DFT results

crystal  space group  case  functional  result
HfRhPdCu  Pmmm  -  HSE06  DOS within ~0.2 eV of EF 0.144 states/eV per atom
tetragonal Zr2CuAs4  P-4m2  (001) in-plane biaxial strain of +0.75%  OFR2  DOS within ~0.2 eV of EF 0.236 states/eV per atom
In4BSb5  Imm2  -  PBEsol  DOS within ~0.2 eV of EF 0.064 states/eV per atom; polycrystalline shear modulus in the Voigt-Reuss-Hill approximation 24.14 GPa; E_VRH 62.04 GPa; νH 0.285; empirically predicted hardness HV 3.645 GPa; longitudinal wave velocity of the polycrystalline aggregate 3.702 km/s
tetragonal HfRh2Ga  I4/mmm  -  LAK  DOS within ~0.2 eV of EF 0.254 states/eV per atom; Fermi-surface average of vF 7.431 10⁵ m/s
rhombohedral CaPdCu2  R3m  -  r²SCAN+rVV10  DOS within ~0.2 eV of EF 0.354 states/eV per atom; Fermi-surface average of vF 7.381 10⁵ m/s
rhombohedral Cu5Ge  R32  -  r²SCAN-L  DOS within ~0.2 eV of EF 0.287 states/eV per atom
trigonal nickel monoaluminide  P3m1  -  WC  DOS within ~0.2 eV of EF 0.580 states/eV per atom
trigonal AgAsSe  P-3m1  -  OFR2  DOS within ~0.2 eV of EF 0.387 states/eV per atom
Ti4NiAu  P4/mmm  -  r²SCAN+rVV10  DOS within ~0.2 eV of EF 0.643 states/eV per atom
tetragonal HfTaV2Ge2  P4mm  -  r²SCAN  DOS within ~0.2 eV of EF 0.357 states/eV per atom; direction-averaged Drude plasma frequency 3.419 eV; basal-plane Drude plasma energy ħω_p 3.837 eV; free-carrier plasma energy in the c direction 2.369 eV; direction-averaged ρλ 19.95 10⁻¹⁶ Ω m²; basal-plane ρλ 16.12 10⁻¹⁶ Ω m²
1T-platinum diselenide  -  +0.75% shear deformation between [11-20] and [0001]  optB88-vdW  DOS within ~0.2 eV of EF 0.191 states/eV per atom; Fermi-surface average of vF 3.496 10⁵ m/s; total energy per atom referenced to zero strain 0.082 meV/atom; τ 0.158 GPa
NiAs-type SnCu  -  -  LDA  DOS within ~0.2 eV of EF 0.319 states/eV per atom; Fermi-surface average of vF 11.81 10⁵ m/s
rhombohedral Hf2W3Mn  R-3m  with the lattice vectors of Hf2Cr3Mn  HSE06  DOS within ~0.2 eV of EF 0.385 states/eV per atom
trigonal Zn2C  P-3m1  -  r²SCAN  DOS within ~0.2 eV of EF 0.283 states/eV per atom; Fermi-surface average of vF 7.968 10⁵ m/s; direction-averaged Drude plasma frequency 6.505 eV; basal-plane Drude plasma energy ħω_p 6.563 eV; free-carrier plasma energy in the c direction 6.389 eV; direction-averaged ρλ 10.45 10⁻¹⁶ Ω m²
hexagonal MnIn  P6/mmm  +2% uniaxial strain parallel to [11-20]  LDA  DOS within ~0.2 eV of EF 1.237 states/eV per atom; degree of spin polarisation around EF -60.56 %; largest local spin magnetic moment μ_spin 3.023 μB
tetragonal Cu3BiS4  I-42m  with the lattice vectors of Cu3SbS4  HISS  DOS within ~0.2 eV of EF 0.215 states/eV per atom
tetragonal La2Rh4CoNiB2  I4/mmm  -  r²SCAN  DOS within ~0.2 eV of EF 0.298 states/eV per atom; degree of spin polarisation around EF -70.98 %; largest local spin magnetic moment μ_spin 1.096 μB
hexagonal NbIrCo  P6_3/mmc  +1.2% uniaxial strain parallel to [11-20]  MS-PBEl  DOS within ~0.2 eV of EF 0.741 states/eV per atom; total energy per atom referenced to zero strain 2.159 meV/atom; uniaxial stress (tension positive) 4.442 GPa
orthorhombic TiWPtAl3  Amm2  -1% uniaxial strain parallel to [010]  r²SCAN+SOC  DOS within ~0.2 eV of EF 0.311 states/eV per atom; total energy per atom referenced to zero strain 0.565 meV/atom; uniaxial stress (tension positive) -1.343 GPa
Pt2Mo-type VNi2  Immm  (001) plane strained biaxially by -2.4%, remaining dimensions unchanged  PBEsol  DOS within ~0.2 eV of EF 0.772 states/eV per atom; Fermi-surface average of vF 3.758 10⁵ m/s; total energy per atom referenced to zero strain 23.65 meV/atom; average in-plane stress (tensile positive) -15.40 GPa
SrMgPd2Zn  I-4m2  -  PBEsol  DOS within ~0.2 eV of EF 0.365 states/eV per atom; direction-averaged Drude plasma frequency 4.851 eV; basal-plane Drude plasma energy ħω_p 5.019 eV; free-carrier plasma energy in the c direction 4.498 eV; direction-averaged ρλ 15.74 10⁻¹⁶ Ω m²; basal-plane ρλ 15.12 10⁻¹⁶ Ω m²
trigonal Ta2TiSiC4  P3m1  -  r²SCAN  DOS within ~0.2 eV of EF 0.415 states/eV per atom
orthorhombic HfZr2TiN4  Cmmm  -  optB88-vdW  DOS within ~0.2 eV of EF 0.395 states/eV per atom
rhombohedral zirconium ditelluride  R-3m  -  LDA  DOS within ~0.2 eV of EF 0.308 states/eV per atom; Fermi-surface average of vF 4.567 10⁵ m/s
tetragonal Ba2TaSnO6  P4/mmm  -  TM  DOS within ~0.2 eV of EF 0.113 states/eV per atom
BaRh2O6  P-31m  on the lattice of CaRh2O6  rev-vdW-DF2  DOS within ~0.2 eV of EF 0.601 states/eV per atom
orthorhombic PdAuAgIn  Pmmm  -  HSEsol+SOC  DOS within ~0.2 eV of EF 0.316 states/eV per atom; Fermi-surface average of vF 9.435 10⁵ m/s
hexagonal K2AgAuTe2  P-6m2  -  LDA  DOS within ~0.2 eV of EF 0.033 states/eV per atom
hexagonal Ca2AuCuP2  P-6m2  (10-10) in-plane biaxial strain of -1%  LAK  DOS within ~0.2 eV of EF 0.146 states/eV per atom
In2PtAg  P4/mmm  -  HISS  DOS within ~0.2 eV of EF 0.226 states/eV per atom
orthorhombic Ta2ZnAl  Amm2  -  HSE06  DOS within ~0.2 eV of EF 0.350 states/eV per atom; Fermi-surface average of vF 4.711 10⁵ m/s; polycrystalline shear modulus in the Voigt-Reuss-Hill approximation 67.65 GPa; E_VRH 178.8 GPa; νH 0.322; longitudinal wave velocity of the polycrystalline aggregate 4.724 km/s
monoclinic Ni4AgSb  C2/m  -  optB86b-vdW  DOS within ~0.2 eV of EF 0.857 states/eV per atom